| Compound | Space group | Case | Theory | Substitutional energy [eV] |
|---|---|---|---|---|
| A15 Nb3Sn | Pm-3n | Ag substituting for Sn, 1 in 8 | r2SCAN | 2.0 |
| NiSiP2 | P3m1 | Ga substituting for Si, 1 in 9 | PBEsol | 0.2 |
| Hf4AlC2Se | P-6m2 | Br(Se) defect, on 1 of 4 sublattice sites | r2SCAN | 1.4 |
| Sc3ZrO6 | P21/m | As substituting for O (site 2 of 6), 1 in 24 | HSE06 | 7.4 |
| titanium trialuminide (TiAl3) | C2/m | Zr(Ti) defect, on 1 of 9 sublattice sites | MACE-MPA-0 (machine-learned potential) | 0.1 |
| Ru2Al3 | I4/mmm | Pd substituting for Ru, 1 in 18 | SevenNet-0 (machine-learned potential) | -0.7 |
| InGaSb2 | R3m | Pb substituting for In (site 2 of 2), 1 in 8 | MACE-MPA-0 (machine-learned potential) | 0.7 |
| Cs2Ba3Cu2Sb2S10 | P-1 | P(S) defect (site 1 of 5), on 1 of 20 sublattice sites | PBEsol | 1.7 |